Formula  Space group  System  Theory  Remark  Result  experiment
Zn2SeS  P3m1  -  r2SCAN  -  lattice constant a 3.903 Å; lattice constant c 12.82 Å; density 4.747 g/cm³; mean distance to the nearest neighbour 2.373 Å; shortest distance between two atoms 2.334 Å  -
GdYN2  P4/mmm  -  SevenNet-0 (machine-learned potential)  -  bulk modulus 148 GPa  -
Ba7Ga4As9  Pmmn  -  AM05  -  density of states within about 0.4 eV of the Fermi level 0.079 states/eV per atom  -
SnMoS4  Pmmn  2D slab, 2 layers  r²SCAN+rVV10  -  density of states within about 0.2 eV of the Fermi level 0.320 states/eV per atom  -
GeSiO3  R-3  2D slab, 2 layers  rev-vdW-DF2  -  calculated smallest direct gap 3.769 eV  -
NiPt  -  (110) film, about 8 Å thick ({100} on the underlying cubic axes), with Al for the outermost Pt  LDA  -  density of states within about 0.2 eV of the Fermi level 0.844 states/eV per atom  -
Ta5As4  I4/m  (110) surface, 20.8 Å film  r2SCAN  doubtful: it includes the strain energy of another functional's geometry  surface energy 1.06 J/m2  -
TiSiO4  Pmn21  -  SevenNet-0 (machine-learned potential)  -  shear modulus (Hill average) 131.2 GPa; Young's modulus (Hill average) 333.7 GPa; highest zone-centre vibration of the computed cell 870.5 cm⁻¹  -
β-Y2Si2O7  C2/m  (110) surface, 5.4 Å film  PBEsol  -  calculated smallest direct gap 3.593 eV  -
Ga2TeS2  P1  -  PET-OMAD-S (machine-learned potential)  -  shear modulus (Hill average) 16.60 GPa; Young's modulus (Hill average) 41.35 GPa; highest zone-centre vibration of the computed cell 372.4 cm⁻¹; energy of mixing from Ga2S3 and Ga2Te3 in the Cc structure 31.29 meV/atom; Poisson's ratio (Hill average) 0.245; longitudinal speed of sound in a polycrystal 3.362 km/s  -
Lu2CdS4  I41/amd  -  PBEsol  -  lattice constant a 7.747 Å; lattice constant c 10.95 Å  -
WC-type TaC  P-6m2  -  PBEsol  -  bulk modulus 311 GPa  TaC (Fm-3m): bulk modulus 330 GPa (298 K, isothermal)